Simulation summary

Formula & Symmetry & Theory & Remark & Result \\
\hline
Y$_4$Ge & #14 & r²SCAN & the magnetic order is undecided & maximum on-site magnetic moment 0.40 μ_B; saturation magnetisation μ_0M_s 0.14 T; abs((N_↑ − N_↓)/(N_↑ + N_↓)) at E$_F$ 9 % \\
Zn$_3$VO$_5$ & #2 & r2SCAN+U & - & maximum on-site magnetic moment 0.79 μ_B; saturation magnetisation μ_0M_s 0.00 T; min(E$_{non}$-FM) − E$_{FM}$ -10 meV per magnetic atom \\
Mn2Ni2SbTe & F-43m & r²SCAN & - & maximum on-site magnetic moment 4.01 μ_B; saturation magnetisation μ_0M_s 1.00 T; abs((N_↑ − N_↓)/(N_↑ + N_↓)) at E$_F$ 99 %; min(E$_{non}$-FM) − E$_{FM}$ 94 meV per magnetic atom \\
Ba$_3$MnGe$_4$Sb$_2$ & #63 & r²SCAN & - & maximum on-site magnetic moment 4.19 μ_B; saturation magnetisation μ_0M_s 0.00 T; abs((N_↑ − N_↓)/(N_↑ + N_↓)) at E$_F$ 0.00 %; min(E$_{non}$-FM) − E$_{FM}$ -193 meV per magnetic atom \\
Li$_4$Fe$_4$GeAs$_3$ & #99 & r²SCAN & - & maximum on-site magnetic moment 2.74 μ_B; saturation magnetisation μ_0M_s 0.00 T; abs((N_↑ − N_↓)/(N_↑ + N_↓)) at E$_F$ 0.00 %; min(E$_{non}$-FM) − E$_{FM}$ -108 meV per magnetic atom \\
Ca$_3$NbO$_5$ & #194 & r²SCAN & the magnetic order is undecided & maximum on-site magnetic moment 0.40 μ_B; saturation magnetisation μ_0M_s 0.00 T; abs((N_↑ − N_↓)/(N_↑ + N_↓)) at E$_F$ 0.00 %; min(E$_{non}$-FM) − E$_{FM}$ -2 meV per magnetic atom \\
CrNbRuSe$_6$ & #1 & r2SCAN+rVV10 & the magnetic order is undecided & maximum on-site magnetic moment 2.81 μ_B; saturation magnetisation μ_0M_s 0.00 T; abs((N_↑ − N_↓)/(N_↑ + N_↓)) at E$_F$ 15 %; min(E$_{non}$-FM) − E$_{FM}$ -8 meV per magnetic atom \\
Cr$_3$SnS$_3$ & #8 & r²SCAN & - & maximum on-site magnetic moment 3.41 μ_B; saturation magnetisation μ_0M_s 0.00 T; abs((N_↑ − N_↓)/(N_↑ + N_↓)) at E$_F$ 0.00 %; min(E$_{non}$-FM) − E$_{FM}$ -97 meV per magnetic atom \\
V$_5$Mn$_2$Zn$_3$ & #129 & r²SCAN & the magnetic order is undecided & maximum on-site magnetic moment 2.74 μ_B; saturation magnetisation μ_0M_s 0.27 T; abs((N_↑ − N_↓)/(N_↑ + N_↓)) at E$_F$ 10 % \\
YCu$_3$AlTc$_3$O$_{12}$ & #148 & r2SCAN+U & - & maximum on-site magnetic moment 1.62 μ_B; saturation magnetisation μ_0M_s 0.34 T \\
CuMnGaO3 & P3m1 & r2SCAN+U & - & maximum on-site magnetic moment 3.83 μ_B; saturation magnetisation μ_0M_s 0.00 T; min(E$_{non}$-FM) − E$_{FM}$ -223 meV per magnetic atom \\
TcCCl$_7$ & #9 & r2SCAN+rVV10 & - & maximum on-site magnetic moment 1.79 μ_B; saturation magnetisation μ_0M_s 0.00 T; min(E$_{non}$-FM) − E$_{FM}$ -42 meV per magnetic atom \\
Fe$_2$PdAg & #129 & r²SCAN & the magnetic order is undecided & maximum on-site magnetic moment 3.16 μ_B; saturation magnetisation μ_0M_s 0.00 T; abs((N_↑ − N_↓)/(N_↑ + N_↓)) at E$_F$ 0.00 %; min(E$_{non}$-FM) − E$_{FM}$ -3 meV per magnetic atom \\
Mo2(BO3)F3 & R32 & r²SCAN & - & maximum on-site magnetic moment 1.67 μ_B; saturation magnetisation μ_0M_s 0.00 T; min(E$_{non}$-FM) − E$_{FM}$ -54 meV per magnetic atom \\
BaMo2O2(P2O7)2 & P21/c & r2SCAN+U & the magnetic order is undecided & maximum on-site magnetic moment 0.43 μ_B; saturation magnetisation μ_0M_s 0.00 T; min(E$_{non}$-FM) − E$_{FM}$ -1 meV per magnetic atom \\
K$_2$NiC$_{25}$N(PF$_6$)F$_4$ & #1 & r2SCAN+rVV10 & the magnetic order is undecided & maximum on-site magnetic moment 1.63 μ_B; saturation magnetisation μ_0M_s 0.05 T; min(E$_{non}$-FM) − E$_{FM}$ 0.0 meV per magnetic atom \\